Computed values

| crystal | space group | system | measured | method | remark | work function [eV] |
|---|---|---|---|---|---|---|
| C1 Mo1 W1 | P3m1 | (11-20) surface, 7.6 Å film | - | DFT (PBEsol) | - | 4.22 |
| B2 CoAl | - | (110) surface, 7.9 Å film | - | DFT (PBEsol) | - | 4.96 |
| Nb1 S2 | P4_2/mnm | (110) surface, 8.5 Å film | - | DFT (PBE) | - | 5.22 |
| theta-TaN | - | (11-20) surface, 5.9 Å film | TaN (phase not stated): work function = 4.3 eV (film, approximate, gate metal) | WC | - | 4.03 |
| Br2 Ca2 Cu1 O2 | - | Se_Br defect in a sheet, 1 in 8 | - | DFT (PBEsol) | doubtful | 5.73 |
| C3 Ti2 V1 | Immm | (001) surface, 9.0 Å film | - | DFT (PBEsol) | - | 3.61 |
| CaF2-type CoSi2 | - | (110) surface, 5.7 Å film | CoSi2 (Fm-3m): work function = 4.4 eV | DFT (PBEsol) | - | 4.91 |
| Hf1 S2 Se2 Sn1 | - | Cl_S defect in a sheet, 12.5% Cl | - | DFT (r2SCAN) | - | 5.50 |
| O4 Pt4 S3 Se1 | P3m1 | two-dimensional crystal, 2 layers | - | DFT (LDA) | doubtful | 4.62 |
| W4Mo | Fmmm | (010) surface, 4.5 Å film | - | revPBE | - | 4.24 |
| CoNiB | Fmmm | (110) surface, 5.3 Å film | - | DFT (PBEsol) | - | 4.86 |
| Ga2PAs | C2/m | (001) surface, 13.6 Å film | - | PBEsol+D3+SOC | - | 5.05 |
| Co3 Fe1 | - | thin (001)-oriented layer, about 8 Å thick ({111} on the underlying cubic axes) | - | rSCAN | - | 5.31 |
| Sc1 Si4 V1 | F222 | (110) surface, 6.3 Å film | - | vdW-DF-C09 | - | 4.05 |
| CuPbO2 | P4mm | sheet, 1 layer | - | DFT (LDA) | doubtful | 5.80 |
| NiAs-type VP | - | (10-10) surface, 8.0 Å film | - | DFT (PBEsol) | - | 4.83 |
| Ta2WN3 | P-62m | (10-10) surface, 8.9 Å film | - | DFT (PBE) | - | 4.69 |
| Co2AgCu2 | C2/m | (001) surface, 4.3 Å film | - | RPBE | - | 3.96 |
| B11 TiAg | P4/nmm | (100) surface, 5.7 Å film | - | RPBE | - | 3.09 |
| Nb2 Ru9 Ta1 | P-3m1 | (0001) surface, 6.7 Å film | - | PW91 | - | 4.45 |
| Ba1 Si2 | P6/mmm | (11-20) surface, 8.2 Å film | - | PBE+D3(BJ) | - | 3.25 |
| delta′-NbN | P63/mmc | (10-10) surface, 10.3 Å film | NbN (phase not stated): work function = 3.92 eV | DFT (PBE) | - | 3.67 |
| Cu4 Zn1 | I4/m | (110) surface, 4.1 Å film | - | DFT (PBE) | - | 4.21 |
| B4 Mo1 | Immm | (110) surface, 7.6 Å film | - | DFT (PBE) | - | 5.00 |
| W2Mo | P-3m1 | (10-10) surface, 3.9 Å film | - | DFT (PBEsol) | - | 4.34 |
| CsCl-type YCu | - | (110) surface, 4.8 Å film | - | DFT (PBE) | - | 3.11 |
| bcc Sr | - | (110) surface, 13.2 Å film | Sr (phase not stated): work function = 2.59 eV (polycrystal, not well substantiated, thermionic) | DFT (PBEsol) | - | 2.54 |
| Ag1 W2 | P-3m1 | (11-20) surface, 11.6 Å film | - | DFT (r2SCAN) | - | 4.97 |
| anti-rutile Ti2N | - | (100) surface, 12.4 Å film | - | DFT (LDA) | - | 2.62 |
| Te2 W1 | - | Ta_W defect in a sheet, 8.33% Ta | - | DFT (PBEsol) | - | 4.92 |
| Al6 Cu1 Pt2 | P-3m1 | (10-10) surface, 7.2 Å film | - | DFT (PBE) | - | 4.37 |
| theta-Al2Cu | - | (101) surface, 3.8 Å film | - | DFT (PBE) | - | 4.44 |